Simulation summary

crystal	case	functional	remark	ΔE$_{TS}$ relative to a lone neutral passivated DB and HF gas [eV]	ΔE of the final state (reference: passivated site alone at q = 0 and free HF) [eV]	energy of the separated products relative to the separated reactants [eV]
a Si dangling bond (backed by two O and one Si) near the interface of SiO2 on Si(001) (model 2)	0.9 Å into the amorphous SiO2 from interface 1, total charge 0, reaction: Si-H + HF → Si-F + H2	r2SCAN meta-GGA	one path at one site in one model; not checked against measurements	1.10	-1.50	-1.47